First-principles data

[r2SCAN] Nb4O5 (001) surface in P42/nmc, No. 137, 4.8 Å film: mean nearest-neighbour (NN) spacing = 2.014 Å, film thickness t from the outermost nuclear positions = 3.855 Å, smallest interatomic separation = 1.985 Å
[r²SCAN+rVV10] ZrNi2Si2 in I4/mmm, No. 139, Fe substituting for Ni (FeNi), 1 in 10: substitution energy E_sub = 0.95 eV
[BLYP] AgTlO2 in R-3m, (11-20) surface, 8.6 Å film (remark: doubtful: it includes the strain energy of another functional's geometry): surface energy γ = 0.34 J m-2
[MACE-MPA-0 (machine-learned potential)] chalcopyrite Ga2AsSb: ΔEf = -0.24 eV per atom
[PBEsol] HfZr6N7 in I4/mmm, No. 139: bulk elastic modulus = 272 GPa
[PBEsol] Sr3PtAl2InSn2 in Amm2, No. 38: mean atomic volume = 25.1 Å³ per atom
[MACE-MPA-0 (machine-learned potential)] CrW5B8 in C2, No. 5: ΔEf = -0.32 eV per atom
[HSE06] Ta2Co (100) surface in I4/mcm, No. 140, 12.1 Å film (remark: doubtful: it includes the strain energy of another functional's geometry): surface energy γ = 3.17 J m-2
[MACE-MPA-0+D3(BJ) (machine-learned potential)] weberite-type Y3TaO7 in C2221, No. 20: bulk elastic modulus = 142 GPa
[r2SCAN] PdAs2O6 in P-31m, (11-20) surface, 4.9 Å film: ionization potential = 7.63 eV
[r2SCAN] Zr4ZnC2Bi in P-6m2, No. 187, neutral C vacancy (VC), 32-atom cell: average outward movement of the atoms coordinating the defect site = 0.067 Å, largest displacement of a host atom = 0.211 Å
[HSE06@PBE] GaAlN2 in Pca21, (100) surface, 10.9 Å film: ionization potential = 6.52 eV
[PBEsol] RbBaHgBi in F-43m: ΔEf = -0.59 eV per atom
[HSE06] Mg3CdS4 in P-43m, No. 215: GH = 20.43 GPa, modulus of elasticity (Hill average) = 54.98 GPa, mixing energy relative to CdS and MgS in the F-43m structure = -0.115 meV/atom, Poisson's ratio (Voigt–Reuss–Hill average) = 0.345, isotropic aggregate VP = 5.572 km s⁻¹, aggregate shear-wave velocity VS = 2.708 km s⁻¹
[PBEsol] LuVO3 perovskite (001) surface, 10.3 Å film: magnetization M = 0.40 μ_B/atom
[HSE06] ScNb2O6 (010) surface in P21/c, No. 14, 9.5 Å film (remark: doubtful: it includes the strain energy of another functional's geometry): surface energy γ = 0.75 J m-2
[HSE06] wurtz-kesterite copper zinc silicon sulfide, Br substituting for S (BrS) (site 2 of 4), 1 in 16: calculated largest gap near EF = 1.196 eV, calculated highest occupied to lowest unoccupied eigenvalue gap = 1.196 eV, total magnetic moment per cell = 1 Bohr magnetons, largest atomic spin magnetic moment = 0.273 Bohr magnetons; vs lab value: undoped Cu2ZnSiS4 (orthorhombic, wurtzite-derived, Pmn21): band gap = 3.25 eV
[HISS] PtAg2 in P2/m, No. 10: mean density of states in a window of roughly ±0.4 eV centred on EF = 0.272 states/eV per atom
[PBEsol] Fe3Co (100) surface in P4/nmm, No. 129, 8.4 Å film: surface energy γ = 3.03 J m-2
[PBEsol] EuCo2Si2 in I4/mmm, No. 139: magnetization M = 1.36 μ_B/atom
[HISS] InGa3S4 in R3m, No. 160: calculated largest gap near EF = 2.505 eV, calculated highest occupied to lowest unoccupied eigenvalue gap = 2.505 eV
[MACE-MPA-0 (machine-learned potential)] MnPd3Au2Ni6 in Pmm2: GH = 35.09 GPa, modulus of elasticity (Hill average) = 97.99 GPa, highest zone-center phonon frequency of the computed cell = 252.3 1/cm, mixing energy relative to MnPd5Ni6 and MnAu5Ni6 in the Pmm2 structure = 3.930 meV/atom, Poisson's ratio (Voigt–Reuss–Hill average) = 0.396, isotropic aggregate VP = 4.238 km s⁻¹
[r2SCAN] Ag2CuAsO4 in P1, No. 1, H substituting for O (HO) (site 3 of 4), 1 in 16: substitution energy E_sub = 2.00 eV
[rMS-RPBEl] TaNb6C3N4 in Cm, No. 8, Cl substituting for N (ClN) (site 4 of 4), 1 in 12: mean density of states in a window of roughly ±0.4 eV centred on EF = 0.426 states/eV per atom